## CuGeO$_{3}$, neutral O vacancy (V$_{\mathrm{O}}$) (site 2 of 3) in a sheet, 30-atom cell, from the pure elements
MACE-MPA-0 (machine-learned potential) results
remark: not the ground state
defect formation energy: 3.0 eV